Calculated properties

We ran r2SCAN with spin–orbit coupling on NaRaScSi2O7 [P21/m] and found that its valence-band spin-splitting energy is 0.00 meV, its valence-band spin-splitting strength α_v is 0.00 eV Å, its conduction-band spin splitting is 0.00 meV and its conduction-band spin-splitting coefficient α is 0.00 eV Å. We ran r2SCAN with spin–orbit coupling on KLiS [P4/nmm] and found that its valence-band spin-splitting energy is 0.00 meV, its valence-band spin-splitting strength α_v is 0.00 eV Å, its conduction-band spin splitting is 0.00 meV and its conduction-band spin-splitting coefficient α is 0.00 eV Å. We ran r2SCAN with spin–orbit coupling on CsTlBr4 [P212121, no. 19] and found that its valence-band spin-splitting energy is 13 meV, its valence-band spin-splitting strength α_v is 0.11 eV Å and its conduction-band spin splitting is 0.00 meV. We ran r2SCAN with spin–orbit coupling on NaTaTeO6 [P-31c, no. 163] and found that its valence-band spin-splitting energy is 0.00 meV, its valence-band spin-splitting strength α_v is 0.00 eV Å, its conduction-band spin splitting is 0.00 meV and its conduction-band spin-splitting coefficient α is 0.00 eV Å.